{"compound": "the gas-phase dissociation VO(OH) → V(OH) + O", "method": "ωB97M-V//ωB97X-D3(BJ)", "remark": "not checked against measurements; unsure, as CCSD(T) disagrees", "bond dissociation energy at 0 K [eV]": 6.32}
{"compound": "the gas-phase dissociation ZrOCl2 → ZrCl2 + O", "method": "ωB97M-V//ωB97X-D3(BJ)", "remark": "not checked against measurements", "bond dissociation energy at 0 K [eV]": 7.55}
{"compound": "vapor-phase WO(NH2) splitting into neutral WO and NH2 fragments", "method": "B2GP-PLYP-D3(BJ)//ωB97X-D3(BJ)", "remark": "not checked against measurements; a ground state's spin is unsure", "bond dissociation energy at 0 K [eV]": 3.87}
{"compound": "the gas-phase dissociation C3F3 → CFCCF + F", "system": "parent molecule: trifluoropropargyl radical", "method": "CCSD(T)//ωB97X-D3(BJ)", "remark": "not checked against measurements; a ground state's spin is unsure", "bond dissociation energy at 0 K [eV]": 4.57}
{"compound": "the gas-phase dissociation Si(OH)2 → Si(OH) + OH", "method": "r²SCAN-D4//ωB97X-D3(BJ)", "remark": "not checked against measurements", "bond dissociation energy at 0 K [eV]": 5.21}
{"compound": "gas-phase dissociation W(NtBu)2(NMe2) → W(NtBu)2 + NMe2", "method": "PBE0-D3(BJ)//ωB97X-D3(BJ)", "remark": "not checked against measurements", "bond dissociation energy at 0 K [eV]": 3.90}
{"compound": "I atom loss from gaseous CF3I to form CF3", "method": "B2GP-PLYP-D3(BJ)//ωB97X-D3(BJ)", "remark": "not checked against measurements", "bond dissociation energy at 0 K [eV]": 2.17}
{"compound": "gas-phase dissociation OEt → HCHO + CH3", "system": "parent molecule: ethoxyl radical", "method": "B2GP-PLYP-D3(BJ)//ωB97X-D3(BJ)", "remark": "not checked against measurements; a structure keeps a stray imaginary mode", "bond dissociation energy at 0 K [eV]": 0.46}
{"compound": "Cl atom loss from gaseous SnCl4(OH2) to form SnCl3(OH2)", "method": "ωB97M-V//ωB97X-D3(BJ)", "remark": "not checked against measurements", "bond dissociation energy at 0 K [eV]": 3.47}
{"compound": "the gas-phase dissociation CH2F2 → CH2F + F", "method": "PBE0-D3(BJ)//ωB97X-D3(BJ)", "remark": "not checked against measurements", "bond dissociation energy at 0 K [eV]": 4.97}
{"compound": "the gas-phase dissociation SiCpMe3 → SiMe3 + Cp", "method": "ωB97M-V//ωB97X-D3(BJ)", "remark": "not checked against measurements", "bond dissociation energy at 0 K [eV]": 3.30}
{"compound": "Cl atom loss from gaseous CoCl2 to form CoCl", "method": "ωB97M-V//ωB97X-D3(BJ)", "remark": "not checked against measurements", "bond dissociation energy at 0 K [eV]": 4.16}
{"compound": "gas-phase dissociation SiCpH → SiH + Cp", "method": "CCSD(T)//ωB97X-D3(BJ)", "remark": "not checked against measurements", "bond dissociation energy at 0 K [eV]": 3.07}
{"compound": "gas-phase dissociation BH(OtBu) → BH + OtBu", "method": "CCSD(T)//ωB97X-D3(BJ)", "remark": "not checked against measurements", "bond dissociation energy at 0 K [eV]": 5.07}
{"compound": "F atom loss from gaseous (CF3)2CHOH to form CF3CH(CF2)OH", "system": "parent molecule: hexafluoroisopropanol", "method": "PBE0-D3(BJ)//ωB97X-D3(BJ)", "remark": "not checked against measurements", "bond dissociation energy at 0 K [eV]": 5.16}
{"compound": "vapor-phase W(CO)2(NH3) splitting into neutral W(CO)(NH3) and CO fragments", "method": "B2GP-PLYP-D3(BJ)//ωB97X-D3(BJ)", "remark": "not checked against measurements", "bond dissociation energy at 0 K [eV]": 2.55}
{"compound": "the gas-phase dissociation B2(OH)4 → B(OH)2 + B(OH)2", "system": "parent molecule: tetrahydroxydiboron", "method": "r²SCAN-D4//ωB97X-D3(BJ)", "remark": "not checked against measurements", "bond dissociation energy at 0 K [eV]": 4.02}
{"compound": "gas-phase dissociation SiMe3 → SiMe2 + CH3", "method": "CCSD(T)//ωB97X-D3(BJ)", "remark": "not checked against measurements", "bond dissociation energy at 0 K [eV]": 2.65}
{"compound": "the gas-phase dissociation GeCl3(Me-amd) → GeCl2(Me-amd) + Cl", "system": "Me-amd: N,N'-dimethylacetamidinato", "method": "ωB97M-V//ωB97X-D3(BJ)", "remark": "not checked against measurements", "bond dissociation energy at 0 K [eV]": 3.76}
{"compound": "gas-phase dissociation Fe(CO)3(NMe3) → Fe(CO)3 + NMe3", "method": "PBE0-D3(BJ)//ωB97X-D3(BJ)", "remark": "not checked against measurements", "bond dissociation energy at 0 K [eV]": 1.37}
{"compound": "vapor-phase BCl(NH2) splitting into neutral BCl and NH2 fragments", "method": "r²SCAN-D4//ωB97X-D3(BJ)", "remark": "not checked against measurements", "bond dissociation energy at 0 K [eV]": 4.32}
{"compound": "the gas-phase dissociation GeCl3(OtBu) → GeCl3 + OtBu", "method": "r²SCAN-D4//ωB97X-D3(BJ)", "remark": "not checked against measurements", "bond dissociation energy at 0 K [eV]": 3.42}
{"compound": "vapor-phase TiCl(NH2) splitting into neutral TiCl and NH2 fragments", "method": "ωB97M-V//ωB97X-D3(BJ)", "remark": "not checked against measurements", "bond dissociation energy at 0 K [eV]": 4.03}
{"compound": "the gas-phase dissociation CO(OH)2 → HOCO2 + H", "system": "parent molecule: carbonic acid", "method": "CCSD(T)//ωB97X-D3(BJ)", "remark": "not checked against measurements", "bond dissociation energy at 0 K [eV]": 4.72}
{"compound": "Cl atom loss from gaseous NbCl5 to form NbCl4", "method": "B2GP-PLYP-D3(BJ)//ωB97X-D3(BJ)", "remark": "not checked against measurements", "bond dissociation energy at 0 K [eV]": 3.01}
{"compound": "vapor-phase AlH(NCO) splitting into neutral AlH and NCO fragments", "method": "ωB97M-V//ωB97X-D3(BJ)", "remark": "not checked against measurements", "bond dissociation energy at 0 K [eV]": 3.64}
{"compound": "the gas-phase dissociation LaO(OH) → La(OH) + O", "method": "PBE0-D3(BJ)//ωB97X-D3(BJ)", "remark": "not checked against measurements", "bond dissociation energy at 0 K [eV]": 7.07}
{"compound": "gas-phase dissociation Si(O)Me → SiO + CH3", "method": "r²SCAN-D4//ωB97X-D3(BJ)", "remark": "not checked against measurements", "bond dissociation energy at 0 K [eV]": 1.10}
{"compound": "gas-phase dissociation Zn(MeCp)2 → Zn(MeCp) + MeCp", "method": "r²SCAN-D4//ωB97X-D3(BJ)", "remark": "not checked against measurements", "bond dissociation energy at 0 K [eV]": 2.35}
{"compound": "the gas-phase dissociation SiH3(OtBu) → SiH2(OtBu) + H", "method": "B2GP-PLYP-D3(BJ)//ωB97X-D3(BJ)", "remark": "not checked against measurements", "bond dissociation energy at 0 K [eV]": 3.82}
{"compound": "the gas-phase dissociation SiCl(OH)2 → SiCl(OH) + OH", "method": "ωB97M-V//ωB97X-D3(BJ)", "remark": "not checked against measurements", "bond dissociation energy at 0 K [eV]": 3.25}
{"compound": "Cl atom loss from gaseous Si(SiH3)Cl to form Si(SiH3)", "method": "PBE0-D3(BJ)//ωB97X-D3(BJ)", "remark": "not checked against measurements", "bond dissociation energy at 0 K [eV]": 4.28}